Calculated properties

IrCo3GeSi3 (space group R3), at 2.5 GPa
functional: PET-OMat-S (machine-learned potential)
V/N: 11.9 Å^3/atom

Pb2Se4Si (space group P21/c, #14), (001) in-plane biaxial strain of +1.5%
functional: PBEsol
electron band mass: 0.42 m_0

GeSSe (space group P3m1, #156), (0001) in-plane biaxial strain of -0.8%
functional: PBE+D3
V/N: 21.5 Å^3/atom

NTiW (space group P3m1, #156)
functional: RPBE
formation energy: -0.79 eV/atom

S2TeZn3 (space group P3m1, #156)
functional: SevenNet-0 (machine-learned potential)
formation energy: -0.64 eV/atom

lanthanum ferrite (LaFeO3) (space group P3m1, #156), with the lattice vectors of LaScO3
functional: PBEsol
remark: doubtful
electron band mass: 2.62 m_0

PbZnS2 (space group P3m1)
functional: LDA
calculated band gap: 0.43 eV

S2TlY (space group R-3m, #166)
functional: PBE
calculated minimum direct band gap: 2.374 eV

CuOSY (space group Pmm2, #25)
functional: PBEsol
longest Cu–X distance (X = first-shell neighbor): 2.320 Å

Si4Ti2WZr (space group Pmm2, #25)
functional: rev-vdW-DF2
density of states N(E) averaged over approximately E_F ± 0.2 eV: 0.565 states/eV per atom

Al3C3Sc (space group P63/mmc, #194)
functional: HSE06
calculated minimum direct band gap: 2.310 eV

O5SbTa (space group Cmmm, #65)
functional: PET-OMAD-S (machine-learned potential)
V/N: 18.6 Å^3/atom

MnCuAl2 (space group P4/mmm)
functional: PBE
mass density: 5.417 g/cm^3
nearest-neighbor distance averaged over all atoms: 2.592 Å
cell parameter a: 2.814 Å
unit-cell parameter c: 6.675 Å
Cu-site bond length averaged over the 12 nearest neighbours: 2.676 Å

SnSi5C6 (space group P3m1)
functional: GLLB-SC
electron band mass: 0.44 m_0

As7Ga3In4 (space group R3m, #160), R3m chemical order, 14% hetero-pairs
functional: WC
remark: doubtful: it includes the strain energy of another functional's geometry
relative energy vs. the R3m ordering with 29% heteroatomic pairs: -0.341 meV/atom

hafnium silicate (HfSiO4) (space group Pmma, #51)
functional: r2SCAN
remark: doubtful
reciprocal of the direction-averaged inverse hole effective mass: 1.511 m_0